DFT results

crystal; case; functional; remark; result
CHC adsorbed on Rh(111) precovered with 4.0 CH3C per nm²; 1.01 nm² cell; optB88-vdW//rev-vdW-DF2; the same calculation in rev-vdW-DF2 missed its lab check on clean surfaces; "formation energy with CH4(g) and H2(g) as reference states 2.71 eV; ΔE_ads relative to the clean surface (positive = weaker adsorption) 0.14 eV"
interstitial F in amorphous In-Zn-O with an In/Zn atomic ratio of 2/1; site occupied as fluoride at defect charge -1, F lying 2.13 Å from one In and 2.25 and 2.30 Å from two Zn cations, electron chemical potential at the CBM, ½F2 reference state; HSE06 (relaxed in HSE06); "a learned potential made the glass; not checked against measurements; one site in one model; the glass itself moved as HSE06 relaxed it"; energy of formation for charge state -1 -2.86 eV